Simulation summary

Compound, Symmetry, System, Functional, Remark, Result
free-standing (010) slab of polar orthorhombic (Pca21) ZrO₂ with 6 cation layers, -, "polar along c, peroxide formed by adding 2 O to each face of the 27 Å² cell", one-shot HSE06 on r2SCAN+rVV10 orbitals and geometries, this method missed its lab check; the k-mesh can miss a band edge, bulk-referenced ionization potential (average of the two surfaces) 10.06 eV
a-Si₃N₄ surface bearing 4.3 NH₂ groups and 4.3 NH groups per nm², -, "HfCl4 adsorbed on a full inhibitor layer of acetylacetone (enol) (bound by Hacac + NH2* → C5H7O2* + NH3; 3.4 per nm²), less one molecule per cell,, 1.16 nm² periodic slab model", transition-state theory on r2SCAN+rVV10, not checked against measurements; one patch of a glass that a learned potential made; the slab has a lower form; with estimated vibrations, Arrhenius activation energy of molecular desorption at 250 °C 1.56 eV; log10 of the attempt frequency for molecular desorption in s⁻¹ at 250 °C 18.8; log10 of the first-order rate constant for molecular desorption in s⁻¹ at 150 °C 0.2; log10 of the first-order rate constant for molecular desorption in s⁻¹ at 250 °C 3.8; log10 of the first-order rate constant for molecular desorption in s⁻¹ at 350 °C 6.2
FeSi-type RuSi, -, F at the Si position (FSi), r2SCAN with HSE06 band edges, "an unsure finite-size correction; spin-orbit coupling matters here, and is left out; a charge may not be stable; this method missed its lab check", trap level Et − Ev (+/0) 0.45 eV; donor ionization energy (+/0) 0.29 eV
amorphous oxide with a metal composition of In:Ga:Zn = 1:2:1, -, "O atom (bonded to 3 Ga; to 3 Ga and 1 Zn without the defect; 3.59 Å from the defect) at an O vacancy holding two H (charge +2; as one H on metal and a hydroxyl; the missing O was bonded to 2 In, 1 Ga and 1 Zn; nearest metals Zn at 2.0 Å, Ga at 2.1 Å, In at 2.5 Å, In at 2.9 Å and Ga at 3.2 Å)", r2SCAN, "not checked against measurements; a learned potential made the glass; without the cell's charged background, about 0.2 eV higher per unit of positive charge; with the core hole its sign may differ", "initial-state contribution to the O 1s binding energy shift from the average over O atoms in the defect-free film 0.31 eV; ΔEB(O 1s, initial state) with respect to the same site in the defect-free cell -0.30 eV"
non-crystalline InGaZnO₄ formed by cooling at 3 kelvin per picosecond, -, "In atom (bonded to 6 O; 3.60 Å from the defect) at interstitial H (charge +1; as a hydroxyl; nearest metals Ga at 2.3 Å, Ga at 2.7 Å, In at 2.8 Å, Zn at 2.9 Å and In at 3.0 Å)", r2SCAN, "such values missed their lab check, which had only other elements; a learned potential made the glass; includes a lasting rearrangement of the glass", QCC C_Q for In-115 202 MHz; EFG tensor asymmetry 0.43
m-HfO₂, -, "La at the Hf position (LaHf), charge 0, spin 1/2, about C1 symmetry, nucleus: O with 2 Hf at 2.04 to 2.10 Å, 1 O at 2.10 Å and 1 La at 2.36 Å, with the most spin", PBEsol on HSE06 geometries, -, isotropic part of the ¹⁷O hyperfine tensor -35.2 MHz; A_dip(¹⁷O) (A∥ = A_iso + 2A_dip) -66.8 MHz; ¹⁷O nuclear quadrupole coupling e²Qq/h -6.30 MHz; Voronoi spin population of the atom 0.416 electrons
interstitial O atom close to the interface of a-Al₂O₃ with bixbyite-type In₂O₃(001), -, "a-Al₂O₃ side, 1.9 Å from interface 2, nearest neighbors 2 Al and 1 In (q = +2), 4 Al (q = -2)", HSE06, one site in one model; the glass itself may hold the carrier; the defect moves or rebonds away from this site; this method missed its lab check; includes rebonding, mass-weighted distortion ΔQ (0/-2) 17.3 amu^½ Å
gaseous SnH2(NH3)⁻, -, "doublet, in loosely held pieces, anion of: amminedihydridotin", ωB97X-D3(BJ), -, q_Hirshfeld(Sn) -0.53 e; spin population (Hirshfeld) of the tin atom 0.93
OH-terminated a-MoO₃ (4.1 OH/nm²) as a model for molybdenum native oxide, -, "reaction MoOF4 → MoOF3* + F*, at a gas pressure of 10 Pa, in a 1.46 nm² simulation cell", transition-state theory on rev-vdW-DF2//r2SCAN+rVV10, "this method missed its lab check on sticking probabilities; from a constrained structure, not a true saddle; one patch of a glass that a learned potential made; with estimated vibrations", "lg(k/s⁻¹) for the reaction starting from the adsorbed state, 250 °C 2.2"
perovskite BaTiO₃ with 1 substitutional Ca_Ti and 1 V_O in 8 formula units, -, "most stable configuration found, fully relaxed, Pm symmetry, pseudocubic a ≤ b ≤ c, clamped single-domain values at 0 K", LDA, "the same calculation in r2SCAN+rVV10 missed its lab check; a lower form of the perovskite cell exists; a very soft mode makes the permittivity uncertain along one axis; functionals give different space groups; the cell is polar, so this may be a frozen ferroelectric's response", mean static dielectric constant ε0 121; static dielectric constant along a 310; εb(0) 27.4; zero-frequency relative permittivity for E ∥ c 26.8
adsorbed SiH₂Br₂ on W(110), -, -, RPBE//rev-vdW-DF2, "the same calculation in rev-vdW-DF2 missed its lab check on binding energies; some starts fell apart, so it may be short-lived", Gibbs adsorption energy within the harmonic approximation at 200 °C and 10 Pa -0.56 eV; Gibbs adsorption energy within the harmonic approximation at 300 °C and 10 Pa -0.30 eV; Gibbs adsorption energy within the harmonic approximation at 400 °C and 10 Pa -0.04 eV
clean (0001)-oriented α-Al₂O₃ surface, -, "Cl atom (bonded to Al of the surface) of reacted SiH3Cl (split into SiH3 (on O) and Cl (on Al)), surface coverage 0.73 nm⁻²", PBEsol ΔSCF on r2SCAN+rVV10 geometries, not checked against measurements; other products may be lower, Cl 2p3/2 core-level shift (CLS) from the line of Cl bound to Si in gas-phase SiH₃Cl -3.31 eV
O3 adsorbed on bare bixbyite In2O3(111), -, "coverage 0.56 per nm², intact", r2SCAN+rVV10, "the program warned about an electronic state; at best metastable, as a reacted form is lower in r2SCAN+rVV10", "Q_Bader(adsorbate), net -0.77 e; change in vacuum level on adsorption 0.11 eV; size of the Hirshfeld-partitioned spin moment on the adsorbed species 0.94 μ_B"
tetragonal Pt₂Si, "I4/mmm, No. 139", -, PBEsol + defect scattering theory, not checked against measurements; this defect holds the excess only above a site fraction of about 1e-04 at 400 °C; spin-orbit coupling would change it, "residual resistivity per at.% excess Si in the dilute limit, with Si_Pt antisite defects 18.9 micro-ohm cm"
the gas-phase dissociation AlH(iBu) → Al(iBu) + H, -, -, B2GP-PLYP-D3(BJ)//ωB97X-D3(BJ), not checked against measurements, BDE(0 K) 2.01 eV
amorphous Ti₆₀Ni₄₀ (a-Ti₆₀Ni₄₀), -, NM calculation, r2SCAN, "not checked against measurements; a learned potential made the glass; rough, from one cell", bulk modulus 150 GPa
F/Al(111) with 21.8 F atoms nm⁻² adsorbed on the originally clean surface, -, in-plane supercell area: 0.83 nm2, r2SCAN+rVV10, "a rebuilt layer, which a real surface needn't reach; this method missed its lab check on level shifts", work function 4.37 eV; work function shift with respect to the unmodified surface 0.18 eV
"Hf₀.₅Zr₀.₅O₂ with the monoclinic P21/c structure, Gd acceptors on 6.25% of the cation sublattice, O-site vacancies (1.56%) providing charge compensation", -, "epitaxially strained to the (001) plane of the polar phase at +2% biaxial strain, in its own lowest-energy orientation, single Hf₁₅Zr₁₅Gd₂O₆₃ SQS", r2SCAN+rVV10, -, "Q_Bader(Gd), mean 2.20 e; Q_Bader(Hf), mean 2.72 e; Q_Bader(Zr), mean 2.68 e; Q_Bader(O), mean -1.36 e"
the aqueous cleavage of the Si-Br bond of Si(SiH3)3-Br (a cluster model of silicon after a halogen's etch) by HF, -, "1 further explicit water, etchant at 1 mol/L, associative path", LC-ωPBE-D3(BJ)/SMD//B3LYP-D4, "this method missed its lab check; rough, as its top isn't a saddle", Gibbs free energy barrier at 25 °C (largest rise from the reactants or any preceding minimum) 95.5 kJ mol⁻¹; decadic logarithm of the Eyring–Polanyi rate per bond in s⁻¹ at 25 °C with etchant at 1 mol dm⁻³ -3.9
amorphous SiO₂ with 4.1×10¹⁴ OH/cm², -, "reaction [C11H19O2]* + HfCl4 → Cl* + [C11H19O2]HfCl3 at a full inhibitor layer of 2,2,6,6-tetramethyl-3,5-heptanedione (enol) (bound by Hthd + OH* → C11H19O2* + H2O; 1.4 per nm²), 1.45 nm² periodic slab model", r2SCAN+rVV10, an unconfirmed saddle; one patch of a glass that a learned potential made; the reference layer relaxed to a lower form; the slab has a lower form, "dTS(Hf–O), reacting atoms 2.49 Å; dTS(Cl–Si), reacting atoms 2.38 Å; dTS(Hf–Cl), reacting atoms 2.51 Å; dTS(O–Si), reacting atoms 1.98 Å"
gaseous VI3, -, name: vanadium triiodide, ωB97X-D3(BJ), -, "harmonic frequency ω_1 (of 6 modes, lowest first) 38 cm⁻¹; harmonic frequency ω_2 (of 6 modes, lowest first) 44 cm⁻¹; harmonic frequency ω_3 (of 6 modes, lowest first) 59 cm⁻¹; harmonic frequency ω_4 (of 6 modes, lowest first) 160 cm⁻¹; harmonic frequency ω_5 (of 6 modes, lowest first) 319 cm⁻¹; harmonic frequency ω_6 (of 6 modes, lowest first) 354 cm⁻¹"
"the aqueous conversion of [Ga(C2H3N3)(OH)(H2O)4]²⁺ (octahedral, singlet, ligand bound by 1 ring N, protonated at ring N) to [Ga(C2H3N3)(OH)(H2O)3]²⁺ (trigonal bipyramidal, singlet, ligand bound by 1 ring N, protonated at ring N)", -, "balanced by liquid water; ligand, in any protonation state: 1,2,4-triazole", r2SCAN-D4/SMD//B3LYP-D4 with no outer waters, not checked against measurements, ΔG⦵ at 25 °C 21.9 kJ mol⁻¹
"the aqueous conversion of [Hf(C2H3O2)(OH)5]²⁻ (distorted pentagonal bipyramidal, singlet, ligand bound by 2 carboxyl O) to [Hf(C2H3O2)(OH)5(H2O)]²⁻ (pentagonal bipyramidal, singlet, ligand bound by 1 carboxyl O)", -, "balanced by liquid water; ligand, in any protonation state: acetate", LC-ωPBE-D3(BJ)/SMD//B3LYP-D4 with no outer waters, not checked against measurements, ΔG⦵ at 25 °C 29.5 kJ mol⁻¹
CdI2-type RhTe₂, -, r2SCAN lattice parameters and atomic positions, HSE06, "without dispersion, so weakly bound layers or chains may lie too far apart", average Fermi velocity 8.46 ×10⁵ m/s
"Si dangling bond with mixed back-bonding (two C, one N) near nitrided-SiO₂-covered 4H-SiC(112̄0)", -, "0.6 Å into the 4H-SiC from interface 2, total charge 0, reaction: Si-H → H in one of that atom's back bonds", HISS, one path at one site in one model; the same calculation in HSE06 missed its lab check, "barrier for the forward reaction 3.42 eV; activation energy for the reverse reaction, Ea,r 0.54 eV; reaction energy 2.88 eV"
ZrSiO4, I41/amd, "vacancy of O, charge +2, atom: Zr with 7 O at 2.01 to 2.29 Å, 2.3 Å from the defect", PBEsol ΔSCF on r2SCAN geometries, "such values missed their lab check, which had only other elements", Zr 3d core-electron binding energy shift (ΔCEBE) relative to the pristine lattice 0.74 eV
elementary step CH₃NCH* → CH₂NCH* + H* at the Al/Ir-terminated (110) surface of IrAl, -, -, harmonic transition-state theory on rev-vdW-DF2, this method missed its lab check on barriers, "200 °C forward rate constant, log10(k/s⁻¹) 2.3; 300 °C forward rate constant, log10(k/s⁻¹) 4.0; 400 °C forward rate constant, log10(k/s⁻¹) 5.2; log10 of the reverse rate constant in s⁻¹ at 300 °C, per site at unit coverages 6.0"
Heusler InCu₂Sc, "Fm3̄m, No. 225", r2SCAN lattice parameters and atomic positions, PBEsol + Boltzmann transport with a constant mean free path, the same calculation in r2SCAN missed its lab check; the mean Hall coefficient's sign depends on the scattering that is assumed, initial slope dρ_H/dB of the ordinary Hall resistivity at 295 K (negative if electron-like) 1.61 ×10⁻¹⁰ m³/C
gas-phase bond cleavage in TiH₂Cl₂⁻ yielding TiH₂Cl + Cl⁻, -, -, ωB97M-V//ωB97X-D3(BJ), not checked against measurements, E_diss at 0 K 3.06 eV
an extra Ru atom in amorphous Ta2N, -, "relaxed from the largest voids, mean over sites", r2SCAN, a learned potential made the glass, net Bader charge on Ru in the relaxed resting position -1.00 e; Bader volume of Ru at its equilibrium site 18.5 Å3; local moment on the Ru atom at its resting site 0.0 μ_B; nearest-neighbour distance from Ru at its equilibrium position 2.24 Å
the reaction cyclo[CH(SiCl3)CHCHCHCH]* → cyclo[CH(SiCl2)CHCHCHCH]* + Cl* on Ni/Si-terminated NiSi(010) (axes b < a < c), -, -, rev-vdW-DF2, this method missed its lab check, "ETS − EIS, with the adsorbed reactant as initial state 1.42 eV; transition-state energy relative to the gas-phase reactant -0.88 eV"
"freestanding HfO₂ membrane with (1̄11) faces and 6 cation layers, derived from the monoclinic P21/c polymorph", -, "unpassivated, 44 Å² cell containing 2 Lu_Hf and 1 oxygen vacancy, dopants in the second cation layer from the surface", LDA on r2SCAN+rVV10 geometries, the same calculation in r2SCAN+rVV10 missed its lab check, segregation energy from the film's middle (negative if favorable) -0.265 eV per Lu